Calculated properties

An O atom (neighbours Ga at 1.78 Å (which has 4 O), Zn at 2.02 Å (4 O), In at 2.18 Å (5 O); 2.22 Å from the defect) at an O vacancy (charge +2; the missing O was bonded to 2 In and 1 Ga; nearest metals In at 2.5 Å, In at 2.6 Å, Ga at 2.6 Å, Ga at 3.2 Å and Zn at 3.2 Å) in amorphous InGaZnO₄ cooled from the melt at 3 K/ps was studied in LAK on r²SCAN geometries (remark: such values missed their lab check; a learned potential made the glass), where its electric quadrupole coupling constant C_Q of the O-17 nucleus equals 4.03 MHz and its η_Q equals 0.64. Within LAK on r²SCAN geometries, an O atom (bonded to 1 In and 2 Ga; 3.46 Å from the defect) at an O vacancy (charge +2; the missing O was bonded to 1 In and 2 Ga; nearest metals Ga at 1.7 Å, Ga at 1.8 Å, In at 2.1 Å, Ga at 3.0 Å and Ga at 3.2 Å) in amorphous In-Ga oxide (In:Ga = 1:1) (remark: such values missed their lab check; a learned potential made the glass) is found to have an electric quadrupole coupling constant C_Q of the O-17 nucleus of 5.21 MHz. Within r2SCAN, an O atom (bonded to 2 In and 2 Zn; 3.62 Å from the defect) at an O vacancy holding one H (charge -1; as H on metal; the missing O was bonded to 2 In and 2 Zn; nearest metals Zn at 1.5 Å, In at 2.1 Å, In at 2.2 Å, Zn at 2.4 Å and In at 3.4 Å) in amorphous In-Ga-Zn oxide (In:Ga:Zn = 2:1:1) (remark: such values missed their lab check; a learned potential made the glass; it may ionize in a larger cell; metals trap two of the electrons, and in HSE06 such forms are almost never as stable as charge +1) is found to have an electric quadrupole coupling constant C_Q of the O-17 nucleus of 2.69 MHz and a η_Q of 0.58. An O atom (bonded to 3 In and 1 Ga; 3.89 Å from the defect) at an O vacancy (charge +2; the missing O was bonded to 2 In and 2 Zn; nearest metals In at 2.0 Å, Zn at 2.3 Å, Zn at 2.3 Å, In at 3.0 Å and Zn at 3.4 Å) in amorphous In-Ga-Zn oxide (In:Ga:Zn = 3:1:1) was studied in r2SCAN (remark: such values missed their lab check; a learned potential made the glass; includes a lasting rearrangement of the glass), where its electric quadrupole coupling constant C_Q of the O-17 nucleus equals -2.93 MHz and its η_Q equals 0.35. Within LAK on r²SCAN geometries, an O atom (bonded to 3 Ga; 2.61 Å from the defect) at interstitial H (charge -1; as H on metal; nearest metals Ga at 1.6 Å, Ga at 2.0 Å, Ga at 2.7 Å, Ga at 2.8 Å and Ga at 3.2 Å) in am-Ga₂O₃ (remark: such values missed their lab check; a learned potential made the glass; usually not the lowest form at this charge) is found to have an electric quadrupole coupling constant C_Q of the O-17 nucleus of 6.69 MHz. Within LAK on r²SCAN geometries, an O atom (bonded to 3 In; 3.53 Å from the defect) at interstitial H (charge +1; as a hydroxyl; nearest metals Ga at 2.4 Å, Zn at 2.6 Å, In at 2.7 Å, Ga at 2.8 Å and In at 2.9 Å) in amorphous In-Ga-Zn oxide (In:Ga:Zn = 2:2:1) (remark: such values missed their lab check; a learned potential made the glass) is found to have an electric quadrupole coupling constant C_Q of the O-17 nucleus of 4.07 MHz. Within LAK on r²SCAN geometries, an O atom (bonded to 3 In and 1 Zn; 2.76 Å from the defect) at an O vacancy holding two H (charge +2; as one H on metal and a hydroxyl; the missing O was bonded to 4 In; nearest metals In at 2.0 Å, In at 2.1 Å, In at 2.4 Å, In at 2.6 Å and In at 3.5 Å) in a-In-Zn-O (cation ratio In:Zn = 1:1) (remark: such values missed their lab check; a learned potential made the glass) is found to have an electric quadrupole coupling constant C_Q of the O-17 nucleus of 1.51 MHz. Within LAK on r²SCAN geometries, an O atom (bonded to 2 In and 1 Ga at 1.80 to 2.19 Å) in amorphous In-Ga-Zn-O (In:Ga:Zn = 3:1:2) (defect-free, quenched sample 3) (remark: such values missed their lab check; a learned potential made the glass; the sign means little, as η is near 1) is found to have an electric quadrupole coupling constant C_Q of the O-17 nucleus of 4.84 MHz. Within LAK on r²SCAN geometries, an O atom (bonded to 1 In and 3 Zn; 3.52 Å from the defect) at interstitial H (charge -1; as H on metal; nearest metals In at 1.9 Å, In at 1.9 Å, In at 3.1 Å, Zn at 3.1 Å and Zn at 3.2 Å) in amorphous In-Zn oxide (In:Zn = 1:2) (remark: such values missed their lab check; a learned potential made the glass; usually not the lowest form at this charge) is found to have an electric quadrupole coupling constant C_Q of the O-17 nucleus of -1.47 MHz. An O atom (bonded to 4 In; 3.71 Å from the defect) at interstitial H (charge -1; as a hydroxyl; nearest metals In at 2.6 Å, In at 2.7 Å, In at 3.0 Å, In at 3.2 Å and In at 3.2 Å) in am-In₂O₃ was studied in HSE06 on r²SCAN geometries (remark: such values missed their lab check; a learned potential made the glass; it may ionize in a larger cell; metals trap two of the electrons, and in HSE06 such forms are almost never as stable as charge +1; includes a lasting rearrangement of the glass), where its electric quadrupole coupling constant C_Q of the O-17 nucleus equals 3.77 MHz. An O atom (bonded to 2 In and 2 Ga; to 1 In and 2 Ga without the defect; 2.36 Å from the defect) at an O vacancy holding two H (charge +2; as one H on metal and a hydroxyl; the missing O was bonded to 3 In; nearest metals In at 2.0 Å, In at 2.2 Å, In at 2.2 Å, Ga at 3.0 Å and Zn at 3.1 Å) in amorphous In-Ga-Zn-O (In:Ga:Zn = 4:2:3) was studied in HSE06 on r²SCAN geometries (remark: such values missed their lab check; a learned potential made the glass), where its electric quadrupole coupling constant C_Q of the O-17 nucleus equals 2.87 MHz. An O atom (bonded to 2 Ga and 1 Zn; 3.26 Å from the defect) at interstitial H (charge -1; as H on metal; nearest metals Zn at 1.7 Å, In at 1.8 Å, Ga at 2.8 Å, In at 3.2 Å and Zn at 3.2 Å) in amorphous In-Ga-Zn-O (In:Ga:Zn = 1:3:2) was studied in r2SCAN (remark: such values missed their lab check; a learned potential made the glass; the structure isn't a minimum in HSE06; usually not the lowest form at this charge), where its electric quadrupole coupling constant C_Q of the O-17 nucleus equals 4.49 MHz and its η_Q equals 0.10. An O atom (bonded to 1 Ga and 3 Zn at 1.88 to 2.06 Å) in amorphous In-Ga-Zn-O (In:Ga:Zn = 2:1:3) (defect-free, quenched sample 1) was studied in HSE06 on r²SCAN geometries (remark: such values missed their lab check; a learned potential made the glass), where its electric quadrupole coupling constant C_Q of the O-17 nucleus equals -1.62 MHz. Within LAK on r²SCAN geometries, an O atom (bonded to 2 In, 1 Ga and 1 Zn at 1.88 to 2.49 Å) in amorphous In-Ga-Zn-O (In:Ga:Zn = 1:2:1) (defect-free, quenched sample 2) (remark: such values missed their lab check; a learned potential made the glass) is found to have an electric quadrupole coupling constant C_Q of the O-17 nucleus of -3.70 MHz. An O atom (bonded to 3 In; 3.46 Å from the defect) at an O vacancy (charge +2; the missing O was bonded to 3 In and 1 Zn; nearest metals In at 2.4 Å, In at 2.4 Å, In at 2.5 Å, Zn at 2.5 Å and Zn at 3.2 Å) in amorphous In-Ga-Zn-O (In:Ga:Zn = 4:1:1) was studied in r2SCAN (remark: such values missed their lab check; a learned potential made the glass), where its electric quadrupole coupling constant C_Q of the O-17 nucleus equals 6.51 MHz and its η_Q equals 0.67. An O atom (bonded to 3 Ga; 3.50 Å from the defect) at an O vacancy holding two H (charge +2; as one H on metal and a hydroxyl; the missing O was bonded to 1 In and 3 Ga; nearest metals Ga at 1.9 Å, Ga at 2.2 Å, Ga at 2.3 Å, In at 2.5 Å and Ga at 3.6 Å) in a-In-Ga-O (cation ratio In:Ga = 1:5) was studied in r2SCAN (remark: such values missed their lab check; a learned potential made the glass), where its electric quadrupole coupling constant C_Q of the O-17 nucleus equals 4.07 MHz and its η_Q equals 0.31.